First-principles data

Q: What does r2SCAN meta-GGA give for a substitutional tin impurity at the gallium site (SnGa) in a sheet of GaAlSe₃ (1-in-6 replacement)?
A: The electron affinity χ is 5.39 eV.

Q: What does r²SCAN+rVV10 give for a 2D sheet of monoclinic Pb₅S₂I₆ in C2/m (thickness of 3 layers)?
A: The electron affinity χ is 3.91 eV.

Task: estimate the r²SCAN+D4 result for the (11-20) surface of GaAl2B2As5 in R3m (3.8 Å film).
Answer: electron affinity χ 4.24 eV

Task: estimate the HISS result for the (001) surface of NaMnSi2O6 in C2/c (10.4 Å film).
Answer: electron affinity χ 7.31 eV

Task: estimate the HSE06 hybrid DFT result for a 2D sheet of monoclinic Sb₂SeTe₂ in C2/m (thickness of 2 layers).
Answer: electron affinity χ 4.58 eV

Task: estimate the r2SCAN meta-GGA result for the (001) surface plane of orthorhombic MgB₂C₂ in Pnnm (thickness t = 5.5 Å).
Answer: electron affinity χ 3.73 eV

Task: estimate the DFT (PBEsol) result for the (100) surface plane of orthorhombic ordered K₀.₆Na₀.₄I in Immm (thickness t = 9.5 Å).
Answer: electron affinity χ 2.09 eV

Q: What does rVV10 give for a 2D sheet of monoclinic ScSbSeTe₂ in C2/m (1 layer thick)?
A: The electron affinity χ is 4.38 eV.

Task: estimate the mBEEF result for the (100) surface plane of tetragonal In₂GaPSb₂ in I4̄m2 (thickness t = 6.6 Å).
Answer: electron affinity χ 4.59 eV

Task: estimate the r2SCAN meta-GGA result for the (112̄0) surface plane of rhombohedral Ca₂NH (calcium nitride hydride) in R3̄m (thickness t = 7.1 Å).
Answer: electron affinity χ 1.35 eV

Q: What does HSE06 hybrid DFT give for the (101̄0) surface plane of rhombohedral ThNF (thorium nitride fluoride) in R3̄m (thickness t = 4.6 Å)?
A: The electron affinity χ is 2.39 eV.

Q: What does BEEF-vdW give for the (101̄0) surface plane of trigonal In₂S (indium(I) sulfide) in P31m (thickness t = 17.1 Å)?
A: The electron affinity χ is 4.13 eV.